Within r2SCAN+D3(BJ), the point defect V_F^{×} in BaSiF6 in Fm-3m (periodic cell with 32 atoms) is found to have a net spin magnetic moment per cell of 1 μB and a max. atomic spin moment ms of 0.115 μB.